Calculated properties

We ran r2SCAN+rVV10 on the etch reaction CuO(s) + 2 HCl(g) + 2 NH3(g) → CuCl2(NH3)2(g) + H2O(g) of bulk crystalline CuO in P21/c (remark: r2SCAN+rVV10 distorts this crystal's cell) and found that its overall reaction energy per atom removed is -1.74 eV.